Computed values

Q: What does r2SCAN meta-GGA give for Ru substituting for Si at the (011) twin boundary in C54 TiSi2 (substituting for Si 2.0 Å from the boundary plane, one solute atom per 1.13 nm², with a the shortest axis and c the longest) (remark: not checked against measurements)?
A: The solute binding energy relative to a substitutional site in bulk TiSi₂, negative if bound is -0.35 eV.

Q: What does RPBE give for S-for-Ti substitution at the coherent TiSi₂(C54)(001)/O-terminated SiO₂(α-quartz)(0001) interface (interfacial area of 0.59 nm² per solute, 1:1 surface-cell matching, rotated 0.1°, strains of -2.9% and -3.4% applied to SiO₂, a the shortest and c the longest lattice axis) (remark: not checked against measurements; an idealized interface, with no sites tried inside the SiO2; a lower, rearranged form isn't counted; the solute relaxes over 1 Å off that site)?
A: The segregation energy at the most stable site, relative to a substitutional site in bulk TiSi₂ (negative = favorable segregation) is -2.46 eV.

Q: What does RPBE give for Si substituting for Ti at the metastable form of the coincidence interface of C54 TiSi2(001) with N-terminated wurtzite AlN(000-1) (area per antisite 0.79 nm², commensurate at 4:9 surface cells, twist angle of 0.1°, in-plane strains of 2.5% and 1.9% in AlN, lattice axes labelled a < b < c) (remark: not checked against measurements; an idealized interface, with no sites tried inside the AlN; the clean interface may be only metastable; the antisite atom relaxes over 1 Å off that site)?
A: The segregation energy at the most stable site, relative to a substitutional site in bulk TiSi₂ (negative = favorable segregation) is -3.16 eV.

Q: What does r2SCAN meta-GGA give for S substituting for Si at the coincidence interface of C54 TiSi2(001) with Ru(0001) (1 solute atom per 0.79 nm², 1:3 surface cell match, 29.9° rotation, Ru strained by 2% and 1.4%, a < b < c setting) (remark: not checked against measurements; an idealized interface, with no sites tried inside the Ru)?
A: The segregation energy at the most stable site, relative to a substitutional site in bulk TiSi₂ (negative = favorable segregation) is -0.19 eV.